{"compound": "monoclinic HfO2", "space_group": "P21/c", "system": "Zr-F pair (Zr_Hf–F_O), charge +1, on the O site with 3 Hf at 2.04 to 2.14 Å, atom: Hf with 6 O at 2.04 to 2.22 Å and 1 F at 2.18 Å, 2.2 Å from the defect", "method": "DFT-r2SCAN", "net Bader charge on Hf in the ground state [e]": 2.67, "Bader charge difference Δq of Hf (defective minus pristine crystal) [e]": 0.02}